DFT results

Formula, Symmetry, System, Theory, Ionization potential [eV], measured
Cd4TeSe3, Pmm2, "(100) surface, ending in Cd2TeSe over Cd2Se2, from the bulk band edges", r²SCAN+rVV10, 5.7, -
Ca5SnTe6, C2/m, "(131) face, outermost layer Ca5SnTe6, subsurface Ca5SnTe6, from the bulk band edges", HSE06, 4.8, -
Cu2V2O7 (copper divanadate), Fdd2, "(110) face, outermost layer 3 O (out of CuVO4), subsurface CuVO (out of CuVO4) and V, from the bulk band edges", HSE06, 8.8, -
Fe2(SO4)3 (iron(III) sulphate), R-3, "(01-12) face, outermost layer half a layer of O, subsurface O, from the bulk band edges", HSE06, 10.0, -
FeSbS, P21/c, "(001) surface, ending in Sb over S, from the bulk band edges", HSE06, 5.0, -
ilmenite-type zinc metasilicate, R-3, "(0001) face, outermost layer Zn, subsurface 3 O, from the bulk band edges", HSE06, 6.9, -
brookite titanium(IV) oxide, Pbca, "(021) face, outermost layer 2 O, subsurface Ti2O, from the bulk band edges", HSE06, 8.4, TiO2 (phase not stated): ionisation energy 7.3 eV
PbIn2S4, Pnma, "(101) face, outermost layer S, subsurface InS, S and PbS, from the bulk band edges", HSE06, 6.8, -
FeRh2S4, Fd-3m, "(110) face, outermost layer S, subsurface Rh, from the bulk band edges", r2SCAN, 5.5, -
SrC2O2N2 (strontium cyanate), R3c, "(11-20) face, outermost layer O, subsurface O and Sr, from the bulk band edges", r2SCAN, 5.6, -
CuNiFe4O8, C2/m, "(100) face, outermost layer half a layer of Fe2O2, subsurface O, from the bulk band edges", r²SCAN+U, 7.2, -
BiScSe3, P2_1/m, "(10-1) face, outermost layer Se, subsurface Se and Sc, from the bulk band edges", HSE06, 5.8, -
Cd2OS, I-42d, "(110) face, outermost layer Cd, subsurface OS, from the bulk band edges", r2SCAN, 6.0, -
Sc2(HPO3)3, P6_3/m, "(10-10) face, outermost layer H, subsurface P, from the bulk band edges", HSE06, 8.3, -
La2ScAlS6, P2_1/c, "(10-1) face, outermost layer S, subsurface S and S, from the bulk band edges", HSE06, 6.3, -
Ba8AgBi5, I-4, "(110) face, outermost layer half a layer of Ag, subsurface Ba, from the bulk band edges", r²SCAN+rVV10, 3.4, -
huntite-type YGa3(BO3)4, R32, "(10-11) surface, ending in 2 O over Ga, from the bulk band edges", r2SCAN, 8.0, -
GaZr2(PO4)3, R-3c, "(11-20) face, outermost layer 2 O, subsurface half a layer of O, P, half a layer of O, 2 P, 2 O and 4 O, from the bulk band edges", HSE06, 11.2, -
Ba3Mo2O2(PO4)4, P-1, "(01-1) face, outermost layer O (out of BaO2P), subsurface O, BaOP (out of BaO2P) and 2 O, from the bulk band edges", HSE06, 6.7, -
Cu2HgSiS4, Pmn2_1, "(010) face, outermost layer 2 S, subsurface 2 Cu, from the bulk band edges", HSE06, 5.8, -
CoAuS2, R-3m, "(01-15) surface, ending in half a plane of Au over S, from the bulk band edges", r2SCAN, 5.5, -
BaGdAuSe3, Cmcm, "(010) surface, ending in half a plane of Ba over 2 Se, from the bulk band edges", r²SCAN+rVV10, 2.7, -
La2CuS4, P2_1/c, "(11-1) face, outermost layer S, subsurface Cu (out of CuS), S (out of CuS), S, La, S, La and S, from the bulk band edges", r2SCAN, 5.0, -
C14H12N4PbS2, Pc, "(100) face, outermost layer H, subsurface half a layer of C, N, H (out of HS) and C, from the bulk band edges", r²SCAN+rVV10, 6.1, -